Computed values

Crystal & Space group & Case & measured & Method & Result \\
\hline
rubidium chromium fluoride Rb$_3$CrF$_6$ & I4/mmm, #139 & - & - & MACE-MPA-0 (machine-learned potential) & mean atomic volume 21.3 Å³ per atom \\
simple cubic Ge & Pm-3m & - & Ge (diamond, Fd-3m): bulk modulus 77.2 GPa (298 K) & LDA & bulk modulus B 84 GPa \\
Zn2SSe & P3m1 & - & - & LDA & frequency of the lowest Γ-point optical mode (negative values denote imaginary frequencies) 60.67 1/cm \\
Mg-Pd-Zn compound Mg$_2$PdZn & P4/mmm, #123 & - & - & PBE & E$_f$ -0.43 eV/atom \\
rhombohedral Al$_4$C$_3$ & - & (0001)-plane biaxial strain: -0.8% & - & PBE & CBM effective mass 0.34 m_e \\
sodium lithium chloride NaLiCl$_2$ & P4/mmm, #123 & - & - & HSE06 & calculated min. direct gap 7.022 eV \\
Ba1 O6 Sr1 Te2 & Pm, #6 & (001)-plane biaxial strain: +2% & - & SevenNet-l3i5+D3(BJ) (machine-learned potential) & strain energy E$_s$ 4.585 meV per atom; mean in-plane stress σ$_∥$ (positive = tensile) 1.976 GPa \\
hafnium zirconium niobium nitride HfZrNbN$_3$ & Imm2, #44 & (001)-plane biaxial strain: +0.8% & - & rev-vdW-DF2 & density of states within about 0.2 eV of the Fermi energy 0.318 states/eV per atom; strain energy E$_s$ 2.228 meV per atom; mean in-plane stress σ$_∥$ (positive = tensile) 3.843 GPa \\